crystal  system  method  remark  quadrupole coupling C_Q of ¹⁷O [MHz]  field-gradient asymmetry η
amorphous InGaZnO4 generated with a cooling rate of 270 K/ps  O atom (bonded to 3 Ga; 3.93 Å from the defect) at interstitial H (charge +1; as a hydroxyl; nearest metals Ga at 2.3 Å, Ga at 2.5 Å, In at 3.2 Å, Ga at 3.4 Å and In at 3.5 Å)  r²SCAN  such values missed their lab check; a learned potential made the glass; includes a lasting rearrangement of the glass  6.34  0.13